According to rVV10, trigonal HfPt3S8 in P-3m1 has a lowest ω_opt(Γ) (< 0 if imaginary) of 22.08 cm-1. According to SG4, cubic Rb3SeO4H in P-43m has a lowest ω_opt(Γ) (< 0 if imaginary) of 43.65 cm-1, a ⟨ε∞⟩ of 2.557, a n_avg (long-wavelength limit, mean over directions) of 1.599 and a signed birefringence (nε − nω) of 0.000. At the r2SCAN level, tetragonal ordered Mg0.25Hg0.5Zn0.25Se in P-42m shows a lowest ω_opt(Γ) (< 0 if imaginary) of 18.06 cm-1. According to PBEsol, TiNiCuAl in F-43m (+0.5% biaxial strain in the (001) plane) has a lowest ω_opt(Γ) (< 0 if imaginary) of 130.6 cm-1. At the PBEsol+D3(BJ) level, MgCaTe2 in P4/mmm shows a lowest ω_opt(Γ) (< 0 if imaginary) of 37.49 cm-1. At the r2SCAN level, rhombohedral Pt3Cu2 in R-3m (under 4 GPa pressure) shows a lowest ω_opt(Γ) (< 0 if imaginary) of 47.08 cm-1. According to HSE06+D3(BJ), monoclinic NbOCl2Br in C2/m has a lowest ω_opt(Γ) (< 0 if imaginary) of -163.9 cm-1. At the MACE-MPA-0 (machine-learned potential) level, tetragonal HfTaIn4 in P4/mmm shows a lowest ω_opt(Γ) (< 0 if imaginary) of 55.14 cm-1. At the MACE-MPA-0 (machine-learned potential) level, cubic Li2TlAs in Fm-3m shows a lowest ω_opt(Γ) (< 0 if imaginary) of 66.78 cm-1. According to r2SCAN, tetragonal NiAlCu2 in I-4m2 has a lowest ω_opt(Γ) (< 0 if imaginary) of 170.5 cm-1, a phonon-limited in-plane resistivity ρab at 300 K of 6.597 μΩ-cm, a c-axis ρe-ph at 300 K of 4.535 μΩ-cm, a λ of 0.233 and an electronic MFP λe (T = 300 K) of 14.65 nm. At the PET-OMAD-S (machine-learned potential) level, Al7P3Bi2Sb2 in R3m shows a lowest ω_opt(Γ) (< 0 if imaginary) of 26.21 cm-1. At the PBEsol level, cubic Cs2LiAlCl6 in Fm-3m shows a lowest ω_opt(Γ) (< 0 if imaginary) of 59.60 cm-1, a ⟨ε∞⟩ of 3.135, a n_avg (long-wavelength limit, mean over directions) of 1.771 and a signed birefringence (nε − nω) of 0.000.